DFT results

[r2SCAN+rVV10] R-3m Bi3Se4(0001) on Cmcm YSi(010): ideal work of separation (W_sep) = 1.85 J m-2, smallest cross-interface atomic separation = 2.88 Å, contact potential difference Φ(Bi3Se4) − Φ(YSi) = 2.25 eV
[r2SCAN+rVV10] Si(110) on top of ZnGeP2(110): ideal work of separation (W_sep) = 2.80 J m-2, smallest cross-interface atomic separation = 2.25 Å, interface dipole barrier = 0.129 eV
[r2SCAN+rVV10] Pb(111) on HfGeO4(001) (scheelite structure) (remark: this method failed a lab check: a work of adhesion's change between two substrates): separation work = 0.390 J m-2, work of adhesion (capped at twice the metal surface energy) = 0.394 J m-2, equilibrium wetting angle θ_eq = 98.9 degrees
[r2SCAN+rVV10] Ti2O(01-11) on top of Ru(10-10): ideal work of separation (W_sep) = 4.99 J m-2, smallest cross-interface atomic separation = 2.37 Å, contact potential difference Φ(Ti2O) − Φ(Ru) = -1.26 eV